Computed values

PBEsol predicts that MnFe₂ZnN (P4/mmm, no. 123) has a B0 of 229 GPa.